Computed values

Crystal; Symmetry; Theory; Result
TePI; P3m1; PET-MAD-S 1.6+D3(BJ) (machine-learned potential); "Hill shear modulus 15.86 GPa; polycrystalline Young's modulus (Hill) 39.64 GPa; elastic stiffness c11 66.41 GPa; elastic stiffness c12 20.88 GPa; elastic stiffness c13 10.15 GPa; elastic stiffness c33 36.24 GPa"
SnCd4Se5; I-4; GGA-PBEsol; "Hill shear modulus 4.14 GPa; polycrystalline Young's modulus (Hill) 12.07 GPa; elastic stiffness c11 53.00 GPa; elastic stiffness c12 44.64 GPa; elastic stiffness c13 43.68 GPa"
MnCuGa; P63/mmc; SevenNet-l3i5 (machine-learned potential); "Hill shear modulus 38.57 GPa; polycrystalline Young's modulus (Hill) 99.58 GPa; elastic stiffness c11 175.6 GPa; elastic stiffness c12 99.83 GPa; elastic stiffness c13 32.77 GPa; elastic stiffness c33 96.17 GPa"
InGa4N5; Imm2; GGA-PBEsol; "Hill shear modulus 91.44 GPa; polycrystalline Young's modulus (Hill) 233.6 GPa; Hill-averaged Poisson ratio 0.277; Vickers hardness H_V from an empirical formula 13.81 GPa; speed of sound (longitudinal, polycrystalline) 6.831 km s⁻¹"